With DFT-r2SCAN, we obtain for monoclinic Ca2ZrNbN4 (P2/m, No. 10) an average Bader volume of Ca of 11.4 Å3, an average Bader volume of Zr of 10.9 Å3, an average Bader volume of Nb of 10.9 Å3 and an average Bader volume of N of 14.1 Å3.
With r²SCAN+rVV10, we obtain for RbCuMgS2 (Cmme) an average Bader volume of Rb of 27.7 Å3, an average Bader volume of Cu of 17.9 Å3, an average Bader volume of Mg of 6.0 Å3 and an average Bader volume of S of 33.5 Å3.
Calculations on rhombohedral ordered K0.625Na0.375Br (R-3m, No. 166) with r²SCAN+rVV10 yield an average Bader volume of K of 21.2 Å3, an average Bader volume of Na of 10.2 Å3 and an average Bader volume of Br of 45.7 Å3.
Calculations on orthorhombic Sc3CoGe2 (Pnma, No. 62) with DFT-r2SCAN yield an average Bader volume of Sc of 12.1 Å3, an average Bader volume of Co of 17.9 Å3 and an average Bader volume of Ge of 28.0 Å3.
Calculations on orthorhombic Ca8MgAg2 (Immm, No. 71) with DFT-r2SCAN yield an average Bader volume of Ca of 26.4 Å3, an average Bader volume of Mg of 75.6 Å3 and an average Bader volume of Ag of 53.3 Å3.
Calculations on orthorhombic BaAg2AsSe4 (I222, No. 23) with r²SCAN+rVV10 yield an average Bader volume of Ag of 22.2 Å3, an average Bader volume of Ba of 27.2 Å3, an average Bader volume of As of 18.9 Å3 and an average Bader volume of Se of 30.9 Å3.
With DFT-r2SCAN, we obtain for cubic NpMn2 (Fd-3m, No. 227) an average Bader volume of Np of 22.1 Å3 and an average Bader volume of Mn of 14.8 Å3.
With r²SCAN+U+rVV10, we obtain for tetragonal CuRuO4 (I41/a, No. 88) an average Bader volume of Cu of 10.2 Å3, an average Bader volume of Ru of 10.5 Å3 and an average Bader volume of O of 11.9 Å3.
With DFT-r2SCAN, we obtain for rhombohedral CrSn3(PO4)6 (R3, No. 146) an average Bader volume of Cr of 6.0 Å3, an average Bader volume of Sn of 9.3 Å3, an average Bader volume of P of 2.7 Å3 and an average Bader volume of O of 15.9 Å3.
With DFT-r2SCAN, we obtain for SrCuGe2 (Cmcm) an average Bader volume of Sr of 18.6 Å3, an average Bader volume of Cu of 16.2 Å3 and an average Bader volume of Ge of 23.9 Å3.
Calculations on BaPt3GeP (Cmcm) with DFT-r2SCAN yield an average Bader volume of Ba of 26.2 Å3, an average Bader volume of Pt of 25.2 Å3, an average Bader volume of Ge of 16.3 Å3 and an average Bader volume of P of 13.9 Å3.
With DFT-r2SCAN, we obtain for orthorhombic MgPd6Cu5 (Cmmm, No. 65) an average Bader volume of Mg of 5.1 Å3, an average Bader volume of Pd of 16.8 Å3 and an average Bader volume of Cu of 11.2 Å3.
With r²SCAN+rVV10, we obtain for CoVTe4 (P2/m) an average Bader volume of Co of 12.0 Å3, an average Bader volume of V of 11.6 Å3 and an average Bader volume of Te of 30.7 Å3.
With r²SCAN+rVV10, we obtain for Sr6Bi2P (P21/c) an average Bader volume of Sr of 27.6 Å3, an average Bader volume of Bi of 67.7 Å3 and an average Bader volume of P of 42.5 Å3.
With DFT-r2SCAN, we obtain for AgPdV2S4 (P-3m1) an average Bader volume of Ag of 20.6 Å3, an average Bader volume of Pd of 20.1 Å3, an average Bader volume of V of 9.0 Å3 and an average Bader volume of S of 18.6 Å3.
Calculations on Ti3TaNi12 (P4/mmm) with DFT-r2SCAN yield an average Bader volume of Ti of 8.9 Å3, an average Bader volume of Ta of 12.3 Å3 and an average Bader volume of Ni of 12.2 Å3.
With DFT-r2SCAN, we obtain for CaPdAgIn (F-43m) an average Bader volume of Ca of 12.6 Å3, an average Bader volume of Pd of 23.9 Å3, an average Bader volume of Ag of 22.4 Å3 and an average Bader volume of In of 21.8 Å3.
With r²SCAN+rVV10, we obtain for Cs4OsH6 (Im-3m) an average Bader volume of Cs of 46.1 Å3, an average Bader volume of Os of 19.9 Å3 and an average Bader volume of H of 12.9 Å3.
Calculations on orthorhombic Rb2CdH4 (Pnma, No. 62) with DFT-r2SCAN yield an average Bader volume of Rb of 29.7 Å3, an average Bader volume of Cd of 24.8 Å3 and an average Bader volume of H of 14.7 Å3.
With DFT-r2SCAN, we obtain for monoclinic Ta4Nb3Au2 (C2/m, No. 12) an average Bader volume of Ta of 17.1 Å3, an average Bader volume of Nb of 16.0 Å3 and an average Bader volume of Au of 22.0 Å3.
With DFT-r2SCAN, we obtain for cubic ScRh2Al (Fm-3m, No. 225) an average Bader volume of Sc of 9.2 Å3, an average Bader volume of Rh of 21.3 Å3 and an average Bader volume of Al of 7.3 Å3.
With r²SCAN+U, we obtain for akatoreite (Mn9Al2Si8O24(OH)8) an average Bader volume of Mn of 10.7 Å3, an average Bader volume of Al of 3.2 Å3, an average Bader volume of H of 1.9 Å3, an average Bader volume of Si of 2.8 Å3 and an average Bader volume of O of 14.8 Å3.
With DFT-r2SCAN, we obtain for orthorhombic La6InGa2 (Immm, No. 71) an average Bader volume of La of 31.3 Å3, an average Bader volume of In of 45.7 Å3 and an average Bader volume of Ga of 30.6 Å3.
With DFT-r2SCAN, we obtain for tetragonal FeCo5Al4 (P4/mmm, No. 123) an average Bader volume of Fe of 10.6 Å3, an average Bader volume of Co of 16.6 Å3 and an average Bader volume of Al of 5.1 Å3.
With r²SCAN+rVV10, we obtain for Fr2TlAgI6 (Fm-3m) an average Bader volume of Fr of 46.1 Å3, an average Bader volume of Tl of 23.2 Å3, an average Bader volume of Ag of 19.1 Å3 and an average Bader volume of I of 47.8 Å3.
With DFT-r2SCAN, we obtain for cubic LiRh2Si (Fm-3m, No. 225) an average Bader volume of Li of 2.6 Å3, an average Bader volume of Rh of 17.2 Å3 and an average Bader volume of Si of 10.4 Å3.
With r²SCAN+rVV10, we obtain for triclinic C10H12N2O7 (P1, No. 1) an average Bader volume of C of 7.7 Å3, an average Bader volume of H of 3.9 Å3, an average Bader volume of O of 16.5 Å3 and an average Bader volume of N of 13.0 Å3.
With r²SCAN+rVV10, we obtain for ZrIBr2 (Ama2) an average Bader volume of Zr of 14.4 Å3, an average Bader volume of I of 46.1 Å3 and an average Bader volume of Br of 36.6 Å3.
Calculations on AgCrSe2 (R3m) with DFT-r2SCAN yield an average Bader volume of Ag of 22.7 Å3, an average Bader volume of Cr of 10.7 Å3 and an average Bader volume of Se of 25.7 Å3.
With DFT-r2SCAN, we obtain for Ho-124 (Ba2HoCu4O8) an average Bader volume of Ba of 22.1 Å3, an average Bader volume of Ho of 12.4 Å3, an average Bader volume of Cu of 11.1 Å3 and an average Bader volume of O of 12.4 Å3.
With r²SCAN+U, we obtain for monoclinic CaTiF5 (P21/c, No. 14) an average Bader volume of Ca of 11.8 Å3, an average Bader volume of Ti of 8.2 Å3 and an average Bader volume of F of 16.4 Å3.
Calculations on orthorhombic TiMn5Co6 (Immm, No. 71) with DFT-r2SCAN yield an average Bader volume of Ti of 9.0 Å3, an average Bader volume of Mn of 10.9 Å3 and an average Bader volume of Co of 13.0 Å3.